Calculated properties

Task: estimate the rev-vdW-DF2 result for the reaction H2* → 2 H* on Ir(211) precovered with 2.2 hfac per nm² (1.82 nm² cell, hfac: hexafluoroacetylacetonate) (remark: this method missed its lab check on clean surfaces' barriers; the saddle is mainly another motion than the bond's breaking; the clean surface's value is doubtful; the clean surface's cell may differ in width).
Answer: ΔE_TS relative to the clean surface (gas-phase reference for both) -0.28 eV